Computed values

| Compound | Case | Functional | Smallest-magnitude principal value of the ¹⁴N hyperfine tensor [MHz] | ¹⁴N principal hyperfine coupling constant (middle by magnitude) [MHz] | Principal ¹⁴N hyperfine coupling constant of largest magnitude [MHz] | Core-polarization contribution to the ¹⁴N isotropic hyperfine coupling constant [MHz] |
|---|---|---|---|---|---|---|
| beta-Si$_3$N$_4$ | interstitial tantalum, charge +3, spin 1, about S6 symmetry, nucleus: N with 3 Si at 1.72 to 1.75 Å, 3.25 Å from the atom with the most spin, mean of 6 alike | HSE06 | 0.44 | 0.45 | 1.76 | -0.28 |